Simulation summary

Task: estimate the r2SCAN+rVV10 with HSE06 band edges result for the zinc silicon arsenide (110)/aluminum antimonide (110) interface.
Answer: valence offset (film less substrate) 0.03 eV and conduction offset (film less substrate) 0.17 eV

Task: estimate the r2SCAN+rVV10 with HSE06 band edges result for the lanthanum copper oxyselenide (100)/gallium antimonide (110) interface.
Answer: valence offset (film less substrate) -0.64 eV and conduction offset (film less substrate) 1.37 eV

Q: What does r2SCAN+rVV10 with HSE06 band edges give for the lutetium stannate (110)/AlInAs2(100) [zincblende (110)] interface?
A: The valence offset (film less substrate) is -2.48 eV and the conduction offset (film less substrate) is 0.57 eV.

Task: estimate the r2SCAN+rVV10 with HSE06 band edges result for the cubic gallium nitride (110)/ruthenium diantimonide (110) interface.
Answer: valence offset (film less substrate) -1.13 eV and conduction offset (film less substrate) 1.35 eV

Q: What does r2SCAN+rVV10 with HSE06 band edges give for the yttrium scandate (110)/AlGaN2(100) [wurtzite (11-20)] interface?
A: The valence offset (film less substrate) is -1.21 eV and the conduction offset (film less substrate) is 0.70 eV.

Task: estimate the r2SCAN+rVV10 with HSE06 band edges result for the calcium tungstate (001)/indium fluoride (10-14) interface.
Answer: valence offset (film less substrate) 1.94 eV and conduction offset (film less substrate) 1.08 eV

Q: What does r2SCAN+rVV10 with HSE06 band edges give for P63mc CdSe(10-10) on Fdd2 Sr3P4(010)?
A: The valence offset (film less substrate) is -1.21 eV and the conduction offset (film less substrate) is -1.25 eV.

Q: What does r2SCAN+rVV10 with HSE06 band edges give for Fm-3m NaH(100) on F-43m InAs(110)?
A: The valence offset (film less substrate) is -1.85 eV and the conduction offset (film less substrate) is 2.75 eV.

Q: What does HSE06 give for the aluminum phosphide (110)/Ga2AsP(100) [zincblende (110)] interface (remark: not checked against measurements)?
A: The valence offset (film less substrate) is -0.99 eV and the conduction offset (film less substrate) is -0.49 eV.

Q: What does r2SCAN+rVV10 with HSE06 band edges give for the calcium scandate (100)/Hf2N2S(0001) interface?
A: The valence offset (film less substrate) is -1.35 eV and the conduction offset (film less substrate) is 2.10 eV.

Task: estimate the HSE06 result for the AlGaAs2(100) [zincblende (110)]/cadmium tin phosphide (110) interface (remark: not checked against measurements).
Answer: valence offset (film less substrate) 0.06 eV and conduction offset (film less substrate) 0.62 eV

Q: What does r2SCAN+rVV10 with HSE06 band edges give for the Ag2BaGeS4(001)/magnesium tungstate (010) interface?
A: The valence offset (film less substrate) is 2.34 eV and the conduction offset (film less substrate) is -0.85 eV.

Q: What does r2SCAN+rVV10 with HSE06 band edges give for the aluminum arsenide (110)/nickel bromide (0001) interface?
A: The valence offset (film less substrate) is 1.37 eV and the conduction offset (film less substrate) is 0.07 eV.

Q: What does r2SCAN+rVV10 with HSE06 band edges give for the cubic germanium telluride (100)/gallium(II) sulfide (0001) interface?
A: The valence offset (film less substrate) is 1.71 eV and the conduction offset (film less substrate) is -0.29 eV.

Q: What does HSE06 give for the CuBSe2(103)/copper aluminum disulfide (103) interface (remark: not checked against measurements)?
A: The valence offset (film less substrate) is 0.86 eV and the conduction offset (film less substrate) is 0.07 eV.

Task: estimate the HSE06 result for the aluminum phosphide (110)/zinc germanium phosphide (110) interface, fit 4 (remark: this method missed its lab check).
Answer: valence offset (film less substrate) -0.59 eV and conduction offset (film less substrate) -0.19 eV